Simulation summary

Task: estimate the HSE06 hybrid DFT result for a defect pair of a substitutional Al impurity at the B site and a substitutional Al impurity at the B site in h-BN (at the measured lattice, charge +1, spin 1/2, about C2 symmetry, nucleus: B with 3 N at 1.41 to 1.43 Å, 1.41 Å from the atom with the most spin).
Answer: ¹¹B quadrupolar coupling constant C_Q 3.87 MHz, η_EFG 0.15, atomic spin population (Voronoi partitioning) -0.002 electrons, net s-electron spin within the atom's projector augmented-wave sphere -0.005 electrons and PAW-sphere p spin population of the atom -0.012 electrons